Simulation summary

crystal & space group & system & functional & remark & result & measured \\
\hline
MgGeN2 & R-3m & - & r2SCAN & - & elastic Debye temperature 850.5 K & - \\
InGa$_3$Al$_2$N$_6$ & P-4m2 & - & PET-OMAD-S (machine-learned potential) & - & lowest optical phonon at the zone centre (negative if imaginary) 87.93 cm⁻¹; mean lattice thermal conductivity at 300 K 62.33 W/(m K); lattice thermal conductivity across the c axis at 300 K 75.55 W/(m K); lattice thermal conductivity along the c axis at 300 K 35.89 W/(m K); mean lattice thermal conductivity at 300 K with a single isotope of each element 65.31 W/(m K) & - \\
ordered PbGe$_{3.5}$Si$_{1.5}$ & P3m1 & - & r2SCAN & - & energy of formation 0.2 eV/atom & - \\
PdNi$_2$Ge$_4$ & R-3m & +3% biaxial strain in the (0001) plane & PET-OMat-S (machine-learned potential) & - & volume 16 Å³/atom & - \\
wurtzite InN & P63mc & +3% shear strain between [1-100] and [0001] & PET-OMAD-S (machine-learned potential) & - & energy relative to the unstrained cell 1.943 meV/atom; shear stress 1.327 GPa & - \\
ZrPt$_2$S$_2$Se$_4$ & P3m1 & +1.5% shear strain between [11-20] and [1-100] & LDA & - & density of states within about 0.2 eV of the Fermi level 0.134 states/eV per atom & - \\
rutile stannic oxide & - & +3.6% shear strain between [001] and [110] & HSE06 & - & calculated band gap 2.9 eV & unstrained SnO2 (tetragonal, P42/mnm): band gap = 3.6 eV \\
TaFe$_4$Pd & F-43m & - & r2SCAN+rVV10 & - & net moment 1.5 μB/atom & - \\
ZrGe (zirconium monogermanide) & Cmcm & -1.5% biaxial strain in the (001) plane & HSE06 & - & density of states within about 0.2 eV of the Fermi level 0.280 states/eV per atom; mean Fermi velocity 4.348 10⁵ m/s; energy relative to the unstrained cell 6.681 meV/atom; mean in-plane stress, positive in tension -3.863 GPa & - \\
Ga2InAsS3 & Cm & - & AM05 & - & calculated band gap 0.6 eV & - \\
ordered Rb$_{0.5}$Cs$_{0.25}$K$_{0.25}$AgS & C2/m & - & HSE06 & - & mean distance from the S site to its 3 nearest neighbours 2.543 Å & - \\
O6 Ru1 Sc1 Sr2 & Fm$\bar{3}$m & - & mBEEF & not the ground state & calculated band gap 0.6 eV & - \\